Crystal & Symmetry & Method & Result \\
\hline
Zr2Mo4Zn3C3 & C2/c & r2SCAN & ρλ along the worst axis 29.1 ×10⁻¹⁶ Ω m² \\
monoclinic Rb$_4$GeO$_4$ & P2$_1$/c & r2SCAN & modulus of elasticity in shear 11.1 GPa; Young's modulus (Y) 29.7 GPa; Poisson coefficient 0.33; ρ 4.24 g/cc; bulk modulus (K) 28.4 GPa; universal anisotropy index A^U 1.1 \\
orthorhombic La$_3$Zn$_3$Al$_8$ & Immm & r2SCAN & real part of the relative permittivity at 633 nm -2.9; imaginary permittivity ε″ at 633 nm 31 \\
trigonal K$_2$BaMnV$_2$O$_8$ & P$\bar{3}$m1 & r2SCAN+U & average Bader volume of K 17.0 Å³; average Bader volume of Ba 24.8 Å³; average Bader volume of Mn 9.8 Å³; average Bader volume of V 7.3 Å³; average Bader volume of O 15.5 Å³ \\
hexagonal CaZrCu$_4$Al$_2$ & P$\bar{6}$m2 & r2SCAN & V$_{zz}$(Ca) -0.65 ×10²¹ V/m²; asymmetry parameter η of the Ca EFG tensor 0.00; absolute value of eQV_zz/h at the calcium nucleus 0.642 MHz; highest Ca NQR frequency 0.138 MHz; V$_{zz}$(Zr) -3.97 ×10²¹ V/m²; asymmetry parameter η of the Zr EFG tensor 0.00 \\
tetragonal YPd$_2$P$_2$ & P4/nmm & r2SCAN & Y 4d PDOS at E$_F$ (states/eV/Y atom) 0.30; Pd 4d PDOS at E$_F$ (states/eV/Pd atom) 0.22; P 3p PDOS at E$_F$ (states/eV/P atom) 0.27 \\
TlBiW2O8 & C2/c & r2SCAN & effective mass of electrons 1.10 m0 \\
tetragonal SrCa$_3$Ag$_4$ & P4/mmm & r2SCAN & C11 60.8 GPa; C12 22.7 GPa; C13 28.9 GPa; C33 54.5 GPa; C44 16.4 GPa; C66 13.5 GPa \\